{"formula": "CsKIn2Pb2", "sg": "P4mm", "case": "+1.12% shear strain between [100] and [001]", "xc": "PBEsol", "remark": "doubtful", "density of electronic states g(E) within roughly 0.2 eV on either side of the Fermi level [states/eV per atom]": 0.167}
{"formula": "rhombohedral Sn4Cu2Bi", "sg": "R-3m, no. 166", "xc": "r2SCAN+SOC", "remark": "doubtful", "density of electronic states g(E) within roughly 0.2 eV on either side of the Fermi level [states/eV per atom]": 0.428}
{"formula": "rhombohedral IrLa2Ca", "sg": "R3m, no. 160", "xc": "AM05", "density of electronic states g(E) within roughly 0.2 eV on either side of the Fermi level [states/eV per atom]": 1.047, "avg. Fermi velocity vF [10⁵ m/s]": 2.950}
{"formula": "rhombohedral praseodymium chromite", "sg": "R-3c, no. 167", "experimental value": "PrCrO3 (orthorhombic perovskite, Pnma): ordered moment 2.5 μB (for Cr, neutron diffraction)", "xc": "r2SCAN", "density of electronic states g(E) within roughly 0.2 eV on either side of the Fermi level [states/eV per atom]": 1.048, "spin polarisation in the vicinity of the Fermi level [%]": 100, "largest on-site spin moment [μB]": 2.361}
{"formula": "Au4Sn3", "sg": "I4/mmm", "xc": "HSE06", "density of electronic states g(E) within roughly 0.2 eV on either side of the Fermi level [states/eV per atom]": 0.307}
{"formula": "rhombohedral Al2TeS", "sg": "R3m, no. 160", "xc": "LDA", "density of electronic states g(E) within roughly 0.2 eV on either side of the Fermi level [states/eV per atom]": 0.276, "avg. Fermi velocity vF [10⁵ m/s]": 6.809}
{"formula": "Mg2Y3Sc", "sg": "P4/mmm", "case": "-3% uniaxial strain along [100]", "xc": "PBEsol", "density of electronic states g(E) within roughly 0.2 eV on either side of the Fermi level [states/eV per atom]": 1.415, "E(ε) − E(0) [meV per atom]": 2.154, "σ (uniaxial, tension positive) [GPa]": -0.979}
{"formula": "orthorhombic GaV6Ti", "sg": "Amm2, no. 38", "case": "same cell size and shape as TiNb6Ga", "xc": "r2SCAN+SOC", "density of electronic states g(E) within roughly 0.2 eV on either side of the Fermi level [states/eV per atom]": 1.424}
{"formula": "orthorhombic Nb5Zr", "sg": "Cmmm, no. 65", "xc": "r2SCAN", "density of electronic states g(E) within roughly 0.2 eV on either side of the Fermi level [states/eV per atom]": 1.504, "orientationally averaged unscreened plasma frequency [eV]": 6.415, "orientationally averaged ρλ figure of merit [10⁻¹⁶ Ω m²]": 5.668}
{"formula": "MoTa2W3", "sg": "P2/m", "xc": "r2SCAN", "density of electronic states g(E) within roughly 0.2 eV on either side of the Fermi level [states/eV per atom]": 0.457, "orientationally averaged unscreened plasma frequency [eV]": 6.691, "orientationally averaged ρλ figure of merit [10⁻¹⁶ Ω m²]": 9.483}
{"formula": "MgSrZnN2", "sg": "I4mm", "xc": "PBEsol", "density of electronic states g(E) within roughly 0.2 eV on either side of the Fermi level [states/eV per atom]": 0.036}
{"formula": "tetragonal Pt3BaP", "sg": "P4mm, no. 99", "xc": "OFR2", "density of electronic states g(E) within roughly 0.2 eV on either side of the Fermi level [states/eV per atom]": 0.607}